DFT results

HfZrTeSe (Pm, No. 6), 2 + 2 superlattice
functional: r²SCAN
Zr–neighbour distance averaged over the 8 closest atoms: 2.962 Å
Hf–neighbour distance averaged over the 8 closest atoms: 2.936 Å